Calculated properties

r²SCAN, an upper bound predicts that hexagonal BaFe2O4 (space group P63) has a stabilisation energy of the polar phase relative to the non-polar reference of 2.7 meV/atom and an energy barrier for polarization reversal of 2.7 meV/atom.